DFT results

HCO adsorbed on silicon-terminated ZrSi₂(021) (lattice axes c < a < b) by rev-vdW-DF2 -> shortest interfacial C–Si bond, adsorbate C to surface Si 1.87 angstrom, shortest interfacial C–Zr bond, adsorbate C to surface Zr 2.50 angstrom, shortest interfacial O–Zr bond, adsorbate O to surface Zr 2.18 angstrom, r(C–H) within the adsorbate 1.11 angstrom, r(C–O) within the adsorbate 1.29 angstrom
CHCCHCHCHC adsorbed on Ni/Si-terminated NiSi(010) (axes b < a < c) by rev-vdW-DF2 (remark: the surface itself rearranges) -> shortest interfacial C–Si bond, adsorbate C to surface Si 1.84 angstrom, shortest interfacial C–Ni bond, adsorbate C to surface Ni 2.04 angstrom, length of the longest C-C bond within the adsorbed species 1.46 angstrom
cyclo-C(CCH₃)CHCHCHCH_ads at the Co/Si-terminated CoSi₂(110) surface by rev-vdW-DF2 (remark: the surface itself rearranges) -> shortest interfacial C–Si bond, adsorbate C to surface Si 1.93 angstrom, shortest interfacial C–Co bond, adsorbate C to surface Co 2.16 angstrom, length of the longest C-C bond within the adsorbed species 1.53 angstrom
CHCHCH adspecies on the Si termination of Mo₅Si₃(110) by rev-vdW-DF2 -> shortest interfacial C–Si bond, adsorbate C to surface Si 1.87 angstrom, shortest interfacial C–Mo bond, adsorbate C to surface Mo 2.36 angstrom, r(C–H) within the adsorbate 1.09 angstrom, adsorbate C–C bond length 1.41 angstrom
CH₃ adsorbate on the Si termination of NbSi₂(10-12) with an existing N(CH₃)₂ adlayer (3.9 N(CH₃)₂ nm⁻²), 1.53 nm² surface supercell by rev-vdW-DF2 -> shortest interfacial C–Si bond, adsorbate C to surface Si 1.94 angstrom, shortest interfacial C–Nb bond, adsorbate C to surface Nb 2.71 angstrom, shortest interfacial H–Nb bond, adsorbate H to surface Nb 2.18 angstrom, longest C-H bond length in the adsorbate 1.13 angstrom
C* on Si-terminated NiSi₂(111) with CO* preadsorbed at a coverage of 7.8 nm⁻², 1.15 nm² surface supercell by rev-vdW-DF2 (remark: the surface itself rearranges; the layer has a lower arrangement that the search missed; the layer is metastable) -> shortest interfacial C–Si bond, adsorbate C to surface Si 1.88 angstrom, shortest interfacial C–Ni bond, adsorbate C to surface Ni 2.10 angstrom